Simulation summary

## otherwise H-terminated Si(001)-2×1, band of the bend of SiH bonded to Cl and two Si (mixed with the wag of SiH2 bonded to two Si; the lower in wavenumber of 2 such; one mode per cell) at the reacting site before the step Cl* + H* → HCl(g) (with both atoms from the first of two neighbouring top atoms that aren't dimerised (SiH-Cl and SiH-H); each site atom also has an outer H), slab model with a cell area of 2.4 nm²
r²SCAN+rVV10 results
harm. freq.: 648 cm-1
harmonic frequency of the deuterated isotopologue (D replacing H): 483 cm-1

## α-cristobalite SiO2(101) with 4.9 single silanols per nm², band of the antisymmetric N-C stretch of CH3 bonded to N (mixed with the rock of CH3 bonded to N; skeletal bend at Si bonded to two C, N and O; one mode per cell) at the reacting site after the step O-H* + SiMe2(NMe2)2 → O-SiMe2(NMe2)* + HNMe2, 1.6 nm² cell
PBEsol results
remark: such values missed their lab check in r2SCAN+rVV10; the product may have lower forms
harm. freq.: 1137 cm-1